Simulation summary

Compound; Symmetry; Method; Calculated lowest direct bandgap [eV]
Li2EuGeO4; I-42m; HSE06; 2.11